DFT results

PtP2S6 (R3), at 600 K by r²SCAN+rVV10 → lattice thermal conductivity within one 100 nm grain (a) 4.3 W/(m K), lattice thermal conductivity within one 100 nm grain (b) 4.3 W/(m K), lattice thermal conductivity within one 100 nm grain (c) 0.67 W/(m K)
MgGa2Te4 (I-4), conduction electrons by HSE06+SOC → Seebeck coefficient at 300 K (doping 1e+18 per cm³) -419 μV/K, Seebeck coefficient at 300 K (doping 1e+19 per cm³) -240 μV/K, Seebeck coefficient at 300 K (doping 1e+20 per cm³) -115 μV/K, Seebeck coefficient at 300 K (doping 1e+21 per cm³) -52 μV/K
MoO2F2 (Cmcm), holes by HSE06+SOC → Seebeck coefficient at 300 K (doping 1e+18 per cm³) 661 μV/K, Seebeck coefficient at 300 K (doping 1e+19 per cm³) 463 μV/K, Seebeck coefficient at 300 K (doping 1e+20 per cm³) 264 μV/K, Seebeck coefficient at 300 K (doping 1e+21 per cm³) 78 μV/K
IrSbP (P21/c), conduction electrons by r²SCAN+SOC (remark: The undoped crystal's own electrons and holes change the coefficient by 10 μV/K or more up to 10¹⁸ per cm³ at 900 K, and the second set's often at heavier doping and lower temperature too. Those values hang on the gap, and on giving electrons and holes the same relaxation time. r2SCAN usually makes a gap too narrow. HSE06 gives these bands a gap of 1.39 eV) → highest power factor over relaxation time (with a coefficient of at least 100 microvolt per K, 300 K) 17 ×10¹⁰ W/(m K² s)
Rb3PO4 (rubidium orthophosphate) (Pnma) by r2SCAN → electron Frohlich coupling 3.93, electron polaron binding 146 meV, electron polaron mass 1.3 m_e, mean longitudinal polar phonon 35 meV
LaCuTe2 (P2/m), at 300 K by r²SCAN+rVV10 → lattice thermal conductivity within one 100 nm grain (a) 1.1 W/(m K), lattice thermal conductivity within one 100 nm grain (b) 2.3 W/(m K), lattice thermal conductivity within one 100 nm grain (c) 1.5 W/(m K)
melilite-type Ba2ZnGe2O7 by r2SCAN → electronic permittivity 3.14, ionic permittivity 5.82, refractive index 1.77, birefringence 0.009, reflectance below the gap 0.077, electronic polarisability 19.4 Å³ per formula unit; vs experiment: refractive index 1.752 (at 589 nm, middle principal value)
HgIn4As4Se (R3m) by r²SCAN+rVV10 (remark: without LO-TO splitting) → top optical phonon 227 cm-1
Ba3FeS5 (Pnma) by r²SCAN+rVV10 → percent change of axes for 1 percent of volume (a) 0.41, percent change of axes for 1 percent of volume (b) 0.20, percent change of axes for 1 percent of volume (c) 0.39
Sr4Hf3O10 (I4/mmm), free holes by r²SCAN+SOC → highest power factor over relaxation time (300 K) 16 ×10¹⁰ W/(m K² s), highest power factor over relaxation time (600 K) 30 ×10¹⁰ W/(m K² s), highest power factor over relaxation time (900 K) 39 ×10¹⁰ W/(m K² s)
Ba2AlTaO6 (Fm-3m), holes by r²SCAN+SOC → Seebeck coefficient at 900 K (doping 1e+18 per cm³) 858 μV/K, Seebeck coefficient at 900 K (doping 1e+19 per cm³) 660 μV/K, Seebeck coefficient at 900 K (doping 1e+20 per cm³) 461 μV/K, Seebeck coefficient at 900 K (doping 1e+21 per cm³) 264 μV/K
Cu2MgSiTe3S (Cm) by r²SCAN and r²SCAN+rVV10 → refractive indices for light polarised (at θ = 89° from z and φ = 180° from x) 2.813, refractive indices for light polarised (along b) 2.911, refractive indices for light polarised (at θ = 1° from z and φ = 0° from x) 3.014
SrGeV2O8 (C2/c), at 300 K by r2SCAN → lattice thermal conductivity 2.9 W/(m K), isotopically pure lattice thermal conductivity 2.9 W/(m K), lattice thermal conductivity in 100 nm grains 2.2 W/(m K), lattice thermal diffusivity 1.3 mm²/s, isochoric heat capacity 2.18 MJ/(m³ K), heat capacity weighted anharmonic linewidth percent of frequency 2.5
LaCrOS2 (Pnma), at 600 K by r2SCAN → median speed (heat carriers along the worst direction) 2.3 km/s, median lifetime (heat carriers along the worst direction) 11 ps
cubic antiperovskite K3OBr by r²SCAN+rVV10 (remark: without LO-TO splitting) → top optical phonon 270 cm-1
Cr2SiO4 (chromous orthosilicate) (Fddd), at 300 K by r²SCAN+U → lattice thermal conductivity within one 100 nm grain (a) 9.2 W/(m K), lattice thermal conductivity within one 100 nm grain (b) 3.9 W/(m K), lattice thermal conductivity within one 100 nm grain (c) 13 W/(m K)
AgGa5S8 (P-42m) by r2SCAN → elastic constant (C11) 74.0 GPa, elastic constant (C12) 47.9 GPa, elastic constant (C13) 28.0 GPa, elastic constant (C33) 56.5 GPa, elastic constant (C44) 21.3 GPa, elastic constant (C66) 51.4 GPa
Fr2Ti2O5 (C2/m), at 300 K by r²SCAN+U → frequency below which heat is carried (50%) 50 cm-1, frequency below which heat is carried (90%) 413 cm-1
NaY3SiS7 (P63) by r2SCAN → mean longitudinal polar phonon 36 meV
TlInS2 (R-3m), electrons by HSE06+SOC → Seebeck coefficient at 900 K (doping 1e+18 per cm³) -640 μV/K, Seebeck coefficient at 900 K (doping 1e+19 per cm³) -446 μV/K, Seebeck coefficient at 900 K (doping 1e+20 per cm³) -253 μV/K, Seebeck coefficient at 900 K (doping 1e+21 per cm³) -90 μV/K
SrZn2F6 (P-31m) by r2SCAN → rms displacement along one axis at 0 K (Sr) 0.043 Å, rms displacement along one axis at 0 K (Zn) 0.044 Å, rms displacement along one axis at 0 K (F) 0.068 Å
GeSbSe (Pnna), at 600 K by r²SCAN+rVV10 → median free path (heat carriers) 27 nm, median speed (heat carriers) 1.4 km/s, median lifetime (heat carriers) 15 ps
AgCd2AlS4 (I-42m) by r2SCAN (remark: signs depend on the cell's orientation) → ions' part of the Pockels coefficient (r41) 1.56 pm/V, ions' part of the Pockels coefficient (r63) 1.28 pm/V
CuAlTeSe (Cc), conduction electrons by r²SCAN+SOC → highest power factor over relaxation time (300 K) 12 ×10¹⁰ W/(m K² s), highest power factor over relaxation time (600 K) 45 ×10¹⁰ W/(m K² s), highest power factor over relaxation time (900 K) 83 ×10¹⁰ W/(m K² s)